Task: estimate the HSE result for a S substitutional on C paired with a C self-interstitial in 4H-silicon carbide in P63mc (hexagonal C site, spin moment 0 μB in charge state +2 and 1 μB in charge state +1) (remark: it has rearranged away from the named sites; the pair isn't bound at some charges; the carrier changes its orbital on the way; such barriers missed their lab check, and real ones can be far lower).
Answer: classical capture barrier from the configuration-coordinate curves (hole capture at charge +1) 0.10 eV and Marcus capture barrier (hole capture at charge +1) 0.08 eV

Q: What does HSE give for Zn on Si's site next to interstitial C in diamond cubic Si in Fd-3m (net spin 0 μB at charge 0 and 1 μB at charge -1, in a metastable form at charge 0) (remark: the same atoms are lower as another defect; such barriers missed their lab check, and real ones can be far lower)?
A: The classical capture barrier from the configuration-coordinate curves (electron capture at charge 0) is 1.09 eV, the Marcus capture barrier (electron capture at charge 0) is 0.94 eV and the Marcus capture barrier (hole capture at charge -1) is 0.86 eV.

Task: estimate the HISS result for a N substitutional on O paired with an O vacancy in monoclinic gallium(III) oxide (first O site 3-coordinate by Ga, mean 1.91 Å, second O site 4-coordinate by Ga, mean 2.01 Å, spin-only moments 0 μB (charge +1) and 1 μB (charge 0), charge +1 in a higher-lying local minimum) (remark: one charge is never the lowest (negative U); one vibration describes it poorly; the host also self-traps holes; such barriers missed their lab check, and real ones can be far lower).
Answer: classical capture barrier from the configuration-coordinate curves (hole capture at charge 0) 1.36 eV